BaCuSb in P6₃/mmc, under biaxial strain of +1.5% in the (10-10) plane by HSE06 hybrid DFT (remark: doubtful: the gap is so narrow that the bands may be crossed or inverted) -> calculated lowest direct bandgap 0.513 eV
hexagonal La₂O₂S, (0001) in-plane biaxial strain of +4.5%, no out-of-plane cell relaxation by DFT (PBEsol) -> strain energy 53.29 meV/atom, half-trace of the in-plane stress tensor (compression negative) 8.746 GPa
ordered SnS₁.₅Se₀.₅ in C2/m by HSE06+D3 -> ρ 4.650 g/cc, mean nearest-neighbour distance 2.580 angstrom, lattice parameter a 12.78 angstrom, unit cell dimension b 7.378 angstrom, c 6.601 angstrom, conventional-cell β 108.7 deg
TaNbCo2Si4 in P-4m2 by HSEsol -> calculated energy gap 0.00 eV
ordered GeS₀.₂Te₀.₈ in Imm2 by HSE06 hybrid DFT -> calculated lowest direct bandgap 0.726 eV
Mg₃CdHf₄Ni₆ in Pm by r2SCAN meta-GGA -> ρ 9.063 g/cc, mean nearest-neighbour distance 2.629 angstrom, lattice parameter a 7.441 angstrom, unit cell dimension b 4.345 angstrom, c 7.538 angstrom, conventional-cell β 109.8 deg
TiNiCu2 in P21/m by HSE06 hybrid DFT -> V/N 12.6 Å3/atom
Pd3Co2In2 in C2/m, +3% biaxial strain in the (100) plane, other dimensions held by PBEsol+DMFT -> maximum PM-phase persistent d-shell moment 1.494 μB, largest unscreened (instantaneous) d-shell local moment 1.821 μB, quasi-particle mass in units of the bare band mass 5.071